Within CCSD(T)//ωB97X-D3(BJ), gaseous Ir(O2CH) (name: (formato)iridium) (remark: not checked against measurements; a ground state's spin is unsure; spin-contaminated) is found to have an adiabatic electron affinity (rearranged anion) of 2.11 eV and a vertical electron detachment energy of the rearranged anion of 2.52 eV.
Within RPBE//rev-vdW-DF2, surface decomposition of W(OH)Cl₄* to WOCl₄* + H* on the Si termination of tetragonal-phase WSi₂(112) (remark: the surface itself rearranges; only an estimate, as no saddle converged) is found to have an activation energy from the adsorbed reactant of 0.73 eV.
The reaction Si-O + NH3 → Si-NH2 + H-O of one molecule with one Si-O bond in carbon-bridged OSG (SiCOH) with bridging CH₂:O = 1:3 (model Si₃₂C₁₆O₄₈H₃₂) (at one 1.62 Å bond picked for a low transition state, with the attacked Si bonded to 4 O, and the leaving O to 2 Si at an angle of 135° to the bond, in the product) was studied in r2SCAN+rVV10 (remark: the glass is a bond-switching model), where its q_Bader(attacked Si) equals 3.23 e, its leaving O Bader charge equals -1.50 e, its net atomic charge of the molecule's N from Bader analysis equals -1.60 e and its atoms-in-molecules (AIM) net charge of the transferred hydrogen equals 0.65 e.
Within r2SCAN+rVV10, Pt_4 adsorbed on O-for-N substituted TiN(111) (the next N layer fully replaced by O) (lowest heaped or upright form) (remark: an idealized termination) is found to have a minimum Pt-Pt interatomic distance in the cluster of 2.53 Å, a shortest interatomic distance to O in the surface of 2.09 Å, a q_B(cluster) of 0.71 e, a Hirshfeld-partitioned net spin moment on the supported cluster of 2.9 μ_B and a cluster–substrate binding energy excluding the relaxation of the detached cluster (positive = bound) of 3.67 eV.
the reaction C2H4* → CH2CH* + H* on Ru(0001) precovered with 9.8 CH per nm² (1.02 nm² cell) was studied in optB88-vdW//rev-vdW-DF2 (remark: the same calculation in rev-vdW-DF2 missed its lab check on clean surfaces' barriers; any barrier to entering the layer is left out), where its apparent activation energy relative to the gas-phase reactant equals -0.35 eV.
the elementary step AlH₂* + CoCl₂* → AlH₂Cl* + CoCl* on Al/Co-terminated CoAl(110) was studied in rev-vdW-DF2 (remark: the saddle is only one stage's, and another may be higher; DFT didn't follow the whole path), where its stretched Co-Cl bond length in the TS geometry (bond breaking) equals 2.63 Å, its Al–Cl distance in the transition state, forming bond equals 2.35 Å, its magnitude of the imaginary frequency at the transition state in the rigid-slab approximation equals 26 1/cm, its net Bader charge of the adsorbate at the transition state equals -0.62 e and its change in forward activation energy on including zero-point energy equals -0.02 eV.
the Al vacancy on Al-terminated D513 Cu2Al3(0001) (top atoms shifted to the lowest form found in the cut's own cell) was studied in RPBE (remark: the same calculation in r2SCAN missed its lab check on pure metals' adatoms; this form of the face wouldn't be stable in equilibrium), where its diffusion barrier E_m equals 0.63 eV and its E_f + E_m, stoichiometric, 300 °C equals 1.40 eV.
Within ωB97M-V/SMD//B3LYP-D4, the first transition state for Sn-O bond cleavage by F⁻ in the SnO₂ cluster model Sn(OH)₃-OSn(OH)₃ in water (no further explicit waters, etchant at 1 mol/L, a path on which the metal first binds the new group; at this point: Sn-F forms) is found to have a Wiberg bond index of the Sn–O bond to the leaving group of 0.68, an intrinsic atomic orbital (IAO) charge on the Sn center of 2.00 e, an intrinsic atomic orbital (IAO) charge of the departing oxygen of -1.04 e and a Wiberg bond index of the forming Sn–F bond of 0.04.
Within harmonic transition-state theory on RPBE//rev-vdW-DF2, the loss of one H atom from adsorbed CH₂CH to the Cu(111) surface, leaving C₂H₂* and H* is found to have a 200 °C forward rate constant, log10(k/s⁻¹) of 3.7, a 300 °C forward rate constant, log10(k/s⁻¹) of 5.3, a 400 °C forward rate constant, log10(k/s⁻¹) of 6.4 and a log10 of the reverse reaction rate per site in s⁻¹ at unit coverages and 300 °C of 6.1.
Slip by 1/6[11-2] on (111) in Rh (Fm-3m) (under 2% compressive biaxial strain in the plane) was studied in DFT (r2SCAN), where its magnitude of the slip vector equals 1.521 Å.
Interstitial H at the Si core of the Frank partial of vacancy type in SiC (P6₃mc) (4H polytype, Burgers vector 1/4[0001], line along ⟨11-20⟩, fault plane (0001), lowest core structure found, one defect per 12.3 Å of line) was studied in DFT (r2SCAN), where its nearest-neighbor distance of H at the dislocation core, charge state +1 equals 1.53 Å, its Löwdin Q(H), core site, charge state +1 equals -0.16 e, its lowest-energy site to core center distance (q = +1) equals 2.4 Å and its Voronoi excess volume, before segregation, of its most favourable core site at charge +1 equals 6.2 %.
Ta(N(CH3)2)4 adsorbed on Al-terminated Al3Ta(110) was studied in rev-vdW-DF2, where its shortest tantalum-tantalum bond from adsorbate to surface equals 2.92 Å, its shortest interfacial Ta–Al bond, adsorbate Ta to surface Al equals 3.07 Å, its shortest interfacial N–Al bond, adsorbate N to surface Al equals 1.99 Å, its longest Ta-N bond length in the adsorbate equals 2.35 Å and its longest C-N bond length in the adsorbate equals 1.48 Å.
An ordered monolayer of the carboxylic acid C12H24O2 (R-COOH → RCOO* + H*, R = undecyl, H* on a surface anion) on bare α-Al2O3(0001) (5.11 molecules per nm², 1 per cell) was studied in r2SCAN+rVV10 on rev-vdW-DF2 geometries (remark: this kind of calculation missed its lab check; such changes were mostly too negative), where its work function change upon coating (vacuum level shift, no band bending) equals -0.32 eV.
Within DFT (r2SCAN), polar orthorhombic (Pca21) ZrO2 with Mg on 3.12% of the cation sites and compensating vacancies on 1.56% of the O sites ((001) film at -2% biaxial strain, one quasi-random Zr31MgO63 cell, uniform polarization reversal with the polar and spacer layers swapping roles) (remark: not checked against measurements) is found to have a ferroelectric switching barrier of 46.8 meV per formula unit, an energy offset of the reversed-polarization state from the starting state, without dopant migration of 25.0 meV per formula unit and a half the switched polarization along c of 54.4 μC/cm2.
O interstitial in an amorphous In-Ga mixed oxide (In:Ga = 3:1 by moles of metal) (at a site where it rests at charge 0 as a peroxide ion, with O bonded to Ga at 1.96 Å, In at 2.20 Å, and O bonded to Ga at 1.88 Å, In at 2.56 Å) was studied in DFT (r2SCAN) (remark: a learned potential made the glass; not checked against measurements, and a related check on crystals missed; one site in one model), where its (-2/0) transition level above the valence band equals 0.72 eV.
Within HSE06//r2SCAN+rVV10, the removal of one surface atom as CH4(g) on initially bare diamond(100), with symmetric dimers (2×1), after adsorbing 19.8 H per nm² (1.01 nm² cell) (remark: not checked against measurements; a rebuilt layer, which a real surface needn't reach; an upper bound; r2SCAN+rVV10's magnetism here may be an artefact) is found to have an E_rem, lowest value among the sites found, any ligands sourced from the surface of 0.77 eV.
the isolated neutral Fe–Kr diatomic system (lowest electronic state found, spin-unrestricted) was studied in scalar-relativistic CCSD(T) (remark: unlike r2SCAN's), where its net number of unpaired electrons at 0.4 Å equals 2.
Within DFT (r2SCAN), a Zn atom (bonded to 4 O; 3.32 Å from the defect) at an O vacancy holding one H (charge -1; as H on metal; the missing O was bonded to 2 Ga and 1 Zn; nearest metals Ga at 1.9 Å, Zn at 1.9 Å, Ga at 2.4 Å, Zn at 3.2 Å and Ga at 3.3 Å) in non-crystalline Ga-Zn oxide of metal composition Ga:Zn = 1:1 (remark: such values missed their lab check; a learned potential made the glass; metals trap two of the electrons, and in HSE06 such forms are almost never as stable as charge +1) is found to have a C_Q (e²qQ/h) of ⁶⁷Zn of -26.3 MHz and an EFG asymmetry parameter η of 0.69.
the gas-phase ion-pair formation e⁻ + GeH3(tBu) → GeH3⁻ + tBu⁺ + e⁻ was studied in B2GP-PLYP-D3(BJ)//ωB97X-D3(BJ) (remark: not checked against measurements), where its reaction threshold energy from thermochemistry at 0 K equals 8.17 eV.
Within HSE06 (relaxed in HSE06), N_O in amorphous In-Ga-Zn-O (In:Ga:Zn = 4:1:1) (at an O site originally bonded to Ga at 2.07 Å, In at 2.18 Å, In at 2.19 Å, In at 2.20 Å, Fermi level at the conduction band minimum, against ½N2 and ½O2) (remark: a learned potential made the glass; not checked against measurements, and a related check on crystals missed; one site in one model) is found to have a formation energy of the defect in the +1 charge state of 5.57 eV, a formation energy of the defect in the 0 charge state of 4.99 eV and a formation energy of the defect in the -1 charge state of 4.57 eV.
The initial uptake of MoO2Cl2 after the inhibitor acetylacetone (enol) (100 Pa; a full layer wherever it stays) on clean C54-TiSi₂(001) relative to a-HfO₂ with a surface coverage of 6.7 OH nm⁻² (precursor at 10 Pa) was studied in transition-state theory on r2SCAN+rVV10 (no better than guessing on published processes) (remark: this method missed its lab check on sticking probabilities; first steps on ideal surfaces, not a film's selectivity; one patch of a glass that a learned potential made; the limits are for a further step that takes 1 s or no time; the slab has a lower form; this approach missed its lab check on selectivity; uptake on HfO2 is rough; uptake on TiSi2(001) is rough), where its lower limit of lg(r_TiSi₂(001)/r_HfO₂) at 400 °C equals 2.0 and its upper limit of the common logarithm of the ratio of the uptake rate on the (001) surface of TiSi₂ to that on HfO₂ at 400 °C equals 6.5.
Within B3LYP-D4/C-PCM, the first transition state in the aqueous cleavage of the Si-O bond of Si(OH)2-O in the ring Si(OH)2O(Si(OH)2O) (a cluster model of strained SiO2) by HF2⁻ (3 further explicit waters, etchant at 1 mol/L, associative path; at this point: Si-F forms) is found to have an interatomic distance r(Si-O) for the bond to the departing group of 1.680 Å, an imaginary frequency magnitude of 128 1/cm, an incipient Si–F bond length of 2.395 Å and an attack angle relative to the bond to the leaving group of 80 °.
gaseous MoSCl2 (name: dichlorosulfidomolybdenum) was studied in PBE0-D3(BJ)//ωB97X-D3(BJ) (remark: not checked against measurements), where its VIE equals 8.99 eV, its AIE equals 8.74 eV, its vertical electron affinity (VEA) equals 2.22 eV, its AEA equals 2.49 eV and its vertical detachment energy (VDE) of the anion equals 2.68 eV.
C₂H₂* → CHC* + H* on Hf/N-terminated HfN(100) was studied in rev-vdW-DF2, where its stretched C-H bond length in the TS geometry (bond breaking) equals 1.63 Å, its magnitude of the imaginary frequency at the transition state in the rigid-slab approximation equals 869 1/cm, its net Bader charge of the adsorbate at the transition state equals -1.27 e and its change in forward activation energy on including zero-point energy equals -0.16 eV.
Within HSE06 (partly with r2SCAN force constants) + T-matrix and Boltzmann transport, Zn on In's site in wurtzite InN (P63mc) (charge -1, no free-carrier scattering, averaged over directions) (remark: the same calculation in r2SCAN missed its lab check on dopants that give free carriers; the defect's scattering is probably a little low) is found to have a concentration of defects at which the phonon thermal conductivity at 300 K falls by 10% of 2.7e+19 cm^-3 and a concentration of defects at which the phonon thermal conductivity at 300 K falls by 50% of 4e+20 cm^-3.
Na_Mo in rhombohedral MoS₂ was studied in hybrid DFT (HSE06), where its ZPL for capture of a valence-band hole (initial charge state -2) equals 0.75 eV, its E_rel (h⁺ capture at q = -2) equals 0.03 eV, its peak emission energy E_em for hole capture at charge -2 (if radiative) equals 0.71 eV and its emission linewidth at 300 K for hole capture by the -2 charge state equals 0.10 eV.
a tetragonal PbTiO₃(001) thin film (space group P4mm) with chromium (001) top and bottom electrodes shorted together (17 cation planes thick, ending in PbO, bcc Cr strained to fit the film, abrupt single-domain model, planes counted from the interface that the polarization points away from) was studied in r2SCAN+rVV10 (remark: not checked against measurements), where its LDOS at E_F (cation plane 13) equals 0.0019 per eV per cation, its LDOS at E_F (cation plane 14) equals 0.14 per eV per cation, its LDOS at E_F (cation plane 15) equals 0.014 per eV per cation, its LDOS at E_F (cation plane 16) equals 0.89 per eV per cation and its LDOS at E_F (cation plane 17) equals 0.14 per eV per cation.
Within optB88-vdW//rev-vdW-DF2, *Ni(CO)₂ decomposition to *Ni(CO) + *CO over the Ni/Si-terminated (010) facet of NiSi (lattice constants b < a < c) (remark: this method puts whole depositions too far uphill) is found to have a reaction energy for separately adsorbed reactants and products of -0.27 eV.
Within harmonic transition-state theory on optB88-vdW//rev-vdW-DF2, the reaction SiF3N(CH3)2* → SiF2N(CH3)2* + F* on Si-terminated hexagonal MoSi2(10-11) (remark: the same calculation in rev-vdW-DF2 missed its lab check on barriers) is found to have a 200 °C forward rate constant, log10(k/s⁻¹) of -0.7, a 300 °C forward rate constant, log10(k/s⁻¹) of 1.3, a 400 °C forward rate constant, log10(k/s⁻¹) of 2.6, a log10 of the reverse reaction rate per site in s⁻¹ at unit coverages and 300 °C of -1.4 and a log10 of the reactive sticking probability at 300 °C of -10.5.
Within optB88-vdW//rev-vdW-DF2, Ta(NH2)(HF) adsorbed on N-terminated ε-TaN(10-11) (remark: the same calculation in rev-vdW-DF2 missed its lab check; some starts fell apart, so it may be short-lived) is found to have a formation energy (reference phases: Ta(s), HF(g), NH₃(g), H₂(g)) of -1.31 eV.
Within scalar-relativistic LDA, the isolated neutral Ni–Hf diatomic system (lowest electronic state found, head-on collision, by centre-of-mass energy) (remark: not checked against measurements; lacks spin-orbit coupling, which matters here) is found to have a turning-point distance for a collision energy of 1 eV of 1.581 Å, a turning-point distance for a collision energy of 3 eV of 1.531 Å, a turning-point distance for a collision energy of 10 eV of 1.417 Å, a turning-point distance for a collision energy of 30 eV of 1.256 Å and a turning-point distance for a collision energy of 100 eV of 1.043 Å.
Within DFT (r2SCAN), an O atom (bonded to 1 In, 1 Ga and 2 Zn; to 1 In, 1 Ga and 1 Zn without the defect; 3.08 Å from the defect) at an O vacancy holding two H (charge 0; as two H on metals; the missing O was bonded to 2 In, 1 Ga and 1 Zn; nearest metals Zn at 1.9 Å, In at 2.2 Å, Ga at 2.3 Å, In at 2.6 Å and Zn at 3.1 Å) in amorphous In-Ga-Zn-O (In:Ga:Zn = 2:1:2) (remark: such values missed their lab check; a learned potential made the glass; includes a lasting rearrangement of the glass) is found to have a NQCC C_Q for ¹⁷O of 3.32 MHz and an EFG asymmetry parameter η of 0.56.